Q: What does optB88-vdW//r2SCAN+rVV10 give for the reaction O-[C2H6ClSi]* + HfCl4 → O-HfCl3* + [C2H6ClSi]Cl at a full inhibitor layer of dichlorodimethylsilane (bound by SiMe2Cl2 + H* → SiC2H6Cl* + HCl; 3.3 per nm²), less one molecule per cell, on a-HfO2 slab with 6.7 surface OH per nm² (1.19 nm² periodic slab model) (remark: not checked against measurements; an unconfirmed saddle; one patch of a glass that a learned potential made)?
A: The ΔE‡ relative to the separated reactants is 0.58 eV and the energy barrier with respect to the adsorbed state is 1.68 eV.

Task: estimate the rev-vdW-DF2//r2SCAN+rVV10 result for the reaction Hf(NMe2)4 → C8H23HfN4* + H* (by C-H scission; Hf(NMe2)4 = tetrakis(dimethylamido)hafnium) at a full inhibitor layer of phenylphosphonic acid (bound by PhPO3H2 → PC6H6O3* + ½ H2; 2.0 per nm²) on W(110) (clean surface) (1.48 nm² periodic slab model) (remark: not checked against measurements; an unconfirmed saddle; other bonds change too; the true top may be higher).
Answer: ΔE‡ relative to the separated reactants -0.74 eV and change in transition-state energy on inhibition, inhibited minus uninhibited, most favourable site on each surface 2.30 eV